At the HISS level, Cd3Be2STe4 (Cm) (+3% shear strain between [010] and [100]) shows an average electron effective mass of 0.18 m_e. At the r²SCAN level, Mg2SnO4 (C2/m) shows an average electron effective mass of 0.32 m_e. At the GGA-PBEsol level, ordered Sn₂HgS₁.₅Te₁.₅ (Pm, no. 6) (external pressure of 3 GPa) (remark: doubtful: the gap is so narrow that the bands may be inverted) shows an average electron effective mass of 0.15 m_e. At the r²SCAN+D3(BJ) level, C₈H₁₂N₄ (P-1, no. 2) (+2.4% axial strain in the [001] direction) (remark: doubtful) shows an average electron effective mass of 4.13 m_e. At the r²SCAN level, hawleyite (cadmium sulfide) (shear strain of +2.25% between the [110] and [001] directions) shows an average electron effective mass of 0.15 m_e. Experiment gives unstrained CdS (phase not stated) an electron mass of 0.21 m_e (weighted average over directions). According to r²SCAN+rVV10, indium oxide (In₂O₃) (Cmc2₁, no. 36) (+3% equibiaxial strain in (001)) has an average electron effective mass of 0.28 m_e. In experiments on unstrained In2O3 (cubic, Ia-3), the electron mass is 0.3 m_e. At the r²SCAN level, MgTa2O6 (C2/m) (remark: doubtful) shows an average electron effective mass of 1.63 m_e. According to r²SCAN+rVV10, carbon dioxide (CO₂) (Pnma, no. 62) has an average electron effective mass of 0.74 m_e. At the GGA-PBEsol level, InAlS₃ (R3c, no. 161) shows an average electron effective mass of 0.14 m_e. At the SCAN+rVV10 level, LiZrIrSi (F-43m, no. 216) shows an average electron effective mass of 0.44 m_e. At the r²SCAN+D3(BJ) level, ordered In₀.₅Ga₀.₅Te (P3m1, no. 156) (remark: doubtful) shows an average electron effective mass of 0.10 m_e. According to PBEsol+D3, Al₆Te₂Se₃S (P3m1, no. 156) has an average electron effective mass of 0.45 m_e. According to r²SCAN-L, Cs2MgSnS4 (I-42m) has an average electron effective mass of 0.50 m_e. According to LDA, ordered LiSn₀.₅Ge₀.₅S₂ (Cm, no. 8) has an average electron effective mass of 0.45 m_e. According to LDA, C₁₀H₈I₂N₂Pt (C2/c, no. 15) (external pressure of 1.5 GPa) (remark: doubtful) has an average electron effective mass of 2.21 m_e. According to r²SCAN+D3(BJ), C16H16N2Te4 (P-1) (remark: doubtful) has an average electron effective mass of 2.79 m_e. According to LDA, Mg₂ZnBN₃ (P6₃/mmc, no. 194) (-0.75% equibiaxial strain in (0001)) has an average electron effective mass of 0.25 m_e. At the AK13 level, ordered In₀.₅Al₀.₅N (P3m1, no. 156) shows an average electron effective mass of 0.23 m_e. According to AM05, zinc thiogallate (ZnGa₂S₄) (Fd-3m, no. 227) has an average electron effective mass of 0.44 m_e. At the r²SCAN level, Y₃GaAl₃P₇ (R3m, no. 160) (at the lattice parameters of In₃GaAl₃P₇) shows an average electron effective mass of 1.21 m_e. According to TASK, C18H8S4 (P21/c) has an average electron effective mass of 2.56 m_e. According to GGA-PBEsol, BaMg₂P₂ (I4/mmm, no. 139) has an average electron effective mass of 0.28 m_e. According to LDA, Cu₃ScAl₂Se₆ (C2, no. 5) has an average electron effective mass of 0.58 m_e. At the r²SCAN+SOC level, ordered RbInAs₀.₇₅P₀.₂₅ (P1, no. 1) (at the lattice parameters of K₄In₄As₃P) (remark: doubtful) shows an average electron effective mass of 0.36 m_e.